HSE06 on r²SCAN geometries run on amorphous In-Zn oxide (In:Zn = 2:1), O atom (bonded to 4 In at 2.14 to 2.26 Å), defect-free, quenched sample 8 (remark: such values missed their lab check; a learned potential made the glass) finished: ¹⁷O NMR quadrupolar coupling parameter C_Q = 1.72 MHz
LAK on r²SCAN geometries run on amorphous In-Zn-O with In:Zn = 5:1, O atom (bonded to 2 In and 2 Zn; 3.31 Å from the defect) at an O vacancy (charge +2; the missing O was bonded to 2 In and 1 Zn; nearest metals Zn at 2.3 Å, In at 2.3 Å, In at 2.5 Å, Zn at 3.0 Å and Zn at 3.1 Å) (remark: such values missed their lab check; a learned potential made the glass) finished: ¹⁷O NMR quadrupolar coupling parameter C_Q = 2.33 MHz
r²SCAN run on amorphous Ga-Zn-O with Ga:Zn = 2:1, O atom (bonded to 3 Ga at 1.84 to 1.95 Å) (the lower in coupling of 2 such), no defects, quench #4 (remark: such values missed their lab check; a learned potential made the glass) finished: ¹⁷O NMR quadrupolar coupling parameter C_Q = 5.58 MHz, η_Q = 0.83
r²SCAN run on amorphous In-Zn oxide (In:Zn = 1:2), O atom (bonded to 1 In and 2 Zn; 3.56 Å from the defect) at an O vacancy holding one H (charge +1; as H on metal; the missing O was bonded to 1 In and 3 Zn; nearest metals Zn at 1.7 Å, Zn at 2.0 Å, Zn at 2.3 Å, In at 2.8 Å and In at 3.1 Å) (remark: such values missed their lab check; a learned potential made the glass; includes a lasting rearrangement of the glass) finished: ¹⁷O NMR quadrupolar coupling parameter C_Q = 2.84 MHz, η_Q = 0.71